Calculations on one CH4 molecule in amorphous SiO2 (at one cell's lowest site, centred 3 Å from the nearest atom of the undisturbed glass, closest contact H to O 2.44 Å, at rest) with r2SCAN+rVV10 (remark: a learned potential made the glass) yield a highest harmonic eigenfrequency of the guest with the glass immobilised of 3170 1/cm, a harmonic vibrational frequency of the guest's 2nd highest mode with the glass atoms frozen of 3140 1/cm, a 3rd highest harmonic frequency of the guest (host atoms fixed) of 3120 1/cm, a 4th highest harmonic vibrational wavenumber of the guest in the rigid glass of 3010 1/cm, a 5th highest harmonic vibrational wavenumber of the guest in the rigid glass of 1550 1/cm and a 6th highest harmonic vibrational wavenumber of the guest in the rigid glass of 1540 1/cm.
With r2SCAN+rVV10, we obtain for one Ar atom in a-SiBCN containing 8 at.% H (Si28B24N54C8H10 cell) (static geometry at the minimum-energy site of one simulation cell, centre 3.04 Å from the closest atom of the guest-free glass, closest contact Ar···H = 3.03 Å) (remark: the glass is a bond-switching model) a highest harmonic eigenfrequency of the guest with the glass immobilised of 80 1/cm and a harmonic vibrational frequency of the guest's 2nd highest mode with the glass atoms frozen of 30 1/cm.
With r2SCAN+rVV10, we obtain for one CH4 molecule in hydrogenated amorphous silicon, with 10% H (modelled as H12Si108) (at one cell's lowest site, centred 2.86 Å from the nearest atom of the undisturbed glass, closest contact H to Si 2.41 Å, at rest) (remark: a learned potential made the glass) a 13th highest harmonic vibrational wavenumber of the guest in the rigid glass of 270 1/cm, a 14th highest harmonic vibrational wavenumber of the guest in the rigid glass of 210 1/cm and a 15th highest harmonic vibrational wavenumber of the guest in the rigid glass of 150 1/cm.
Calculations on one H2 molecule in ZrO2 glass (static geometry at the minimum-energy site of one simulation cell, centre 2.15 Å from the closest atom of the guest-free glass, closest contact H···O = 1.98 Å) with r2SCAN+rVV10 (remark: a learned potential made the glass; for the intact gas, which may also react with the glass) yield a highest harmonic eigenfrequency of the guest with the glass immobilised of 4230 1/cm, a harmonic vibrational frequency of the guest's 2nd highest mode with the glass atoms frozen of 780 1/cm, a 3rd highest harmonic frequency of the guest (host atoms fixed) of 760 1/cm, a 4th highest harmonic vibrational wavenumber of the guest in the rigid glass of 480 1/cm, a 5th highest harmonic vibrational wavenumber of the guest in the rigid glass of 440 1/cm and a 6th highest harmonic vibrational wavenumber of the guest in the rigid glass of 350 1/cm.